| Crystal | Space group | Case | Method | Remark | Result |
|---|---|---|---|---|---|
| In3AlSb2As2 | #38 | - | MS-PBEl | - | volume 31 Å³ per atom |
| Mg2SSe | I-42d | (110) surface, 10.2 Å film | DFT-r2SCAN | - | ionization energy 6.4 eV |
| Hf7ZrN8 | #2 | neutral vacant N site (Va(N)) (site 1 of 4), 32 atoms per supercell | DFT-HSE06 | - | density of states within about 0.4 eV of the Fermi level 0.263 states/eV per atom |
| LiInP2O7 | #4 | - | GW (G0W0 from r2SCAN) | - | theoretical widest gap near the Fermi level 7.277 eV; theoretical gap between filled and empty levels 7.277 eV |
| MnSn4TeSe4 | #87 | - | MACE-MPA-0 (machine-learned potential) | - | formation energy -0.4 eV per atom |
| CsRbHgTe | #93 | - | MACE-MPA-0 (machine-learned potential) | - | volume 43 Å³ per atom |
| La2Ir2Ga3 | C2/m | - | DFT-r2SCAN | - | volume 21 Å³ per atom |
| BaSrIn4P4 | #10 | - | DFT-PBEsol | - | bulk modulus 55 GPa |
| Ca2Sc2Sb2P | I4/mmm | (100) surface, 9.7 Å film | MACE-MPA-0 (machine-learned potential) | - | surface energy 0.6 J/m² |
| Cr2O3 | - | slab cut parallel to the (010) plane, approx. thickness 8 Å, Mn instead of the outermost Cr | MS-B86bl | - | magnetic moment 1.4 μB per atom |
| ScCu4Al | #216 | neutral Sc-on-Cu antisite defect (Sc(Cu)), 24 atoms per supercell | DFT-PBEsol | - | density of states within about 0.4 eV of the Fermi level 0.408 states/eV per atom |
| RuB | P-6m2 | - | DFT-PBEsol | - | density of states within about 0.4 eV of the Fermi level 0.300 states/eV per atom |
| beta-Mn-type Mo3Al2C | - | Co dopant on a Mo site (Co(Mo)), substituted fraction x = 1/12 | DFT-r2SCAN | - | density of states within about 0.4 eV of the Fermi level 0.590 states/eV per atom |
| MgHfZrZn | #99 | - | DFT-PBEsol | - | density of states within about 0.4 eV of the Fermi level 0.718 states/eV per atom |
| (1 0 1) Mo2Ni surface | #140 | 3.7 Å slab | MACE-MPA-0 (machine-learned potential) | - | surface energy 2.4 J/m² |
| CaCo2B2N | #139 | - | AM05 | - | density of states within about 0.4 eV of the Fermi level 0.760 states/eV per atom; spin polarisation near the Fermi level -6.09 %; largest spin moment on one atom 0.071 μB |
| Ti2CGe | #166 | - | r2SCAN+SOC | - | density of states within about 0.4 eV of the Fermi level 0.515 states/eV per atom |
| (11-20) BaIrPtO6 surface | #149 | 7.9 Å slab | DFT-HSE06 | - | largest spin moment on one atom 1.049 μB |
| CoAg2Cu | #8 | - | DFT-r2SCAN | - | lattice constant a 4.715 Å; lattice constant b 2.730 Å; lattice constant c 9.127 Å |
| In3Ga3SSe5 | - | Zn substituting for Ga (next to 1 In, 2 S and 1 Se) in a sheet, 1 in 9 | BEEF-vdW | - | electron affinity 5.7 eV |
| (0 1 0) CdZn2STe2 surface | #44 | 12.8 Å slab | DFT-r2SCAN | - | electron affinity 3.9 eV |
| CrAuSe4 | #10 | Ta dopant on a Cr site (Ta(Cr)), substituted fraction x = 1/4 | DFT-HSE06 | - | theoretical gap between filled and empty levels 0.000 eV; net spin moment of the cell 3 μB; largest spin moment on one atom 3.100 μB |
| BiSb3Te6 | - | slab cut parallel to the (010) plane, thickness ≈ 8 Å, indices referred to the ordered cell, Se substituted for the outermost Te | HISS | - | theoretical band gap 1.1 eV |
| Ag4CuIn | #123 | - | DFT (LDA) | doubtful | density of states within about 0.4 eV of the Fermi level 0.314 states/eV per atom |